Simulation summary

Calculations on N_O-Liᵢ in monoclinic hafnium(IV) oxide with DFT-HSE06 yield a binding energy (positive if they attract) (N_O(+2) + Li_i(+1) → N_O–Li_i(+3)) of -0.48 eV, a binding energy (positive if they attract) (N_O(+1) + Li_i(+1) → N_O–Li_i(+2)) of -0.08 eV and a binding energy (positive if they attract) (N_O(-1) + Li_i(+1) → N_O–Li_i(0)) of 0.38 eV.